At the r2SCAN+rVV10 level, H in an interstitial position (H_i) in ZnMgSe2 [P-4m2] (alloy with an ordered atomic arrangement) shows a Bader charge of the H atom in charge state +1 of -0.09 e and a Bader charge of the H atom in charge state -1 of -0.67 e.